Computed values

Formula  System  Method  Remark  Total electron-impact ionization cross section at 70 eV [Å²]  Total electron-impact ionization cross section at 100 eV [Å²]  Total electron-impact ionization cross section at 200 eV [Å²]  Total electron-impact ionization cross section at 500 eV [Å²]  Total electron-impact ionization cross section at 1000 eV [Å²]
gaseous ZrH(vinyl)3  name: hydridotrivinylzirconium  binary-encounter-Bethe (BEB) theory on Hartree-Fock orbitals with an ωB97M-V threshold  not checked against measurements  19.6  18.9  14.7  8.56  5.17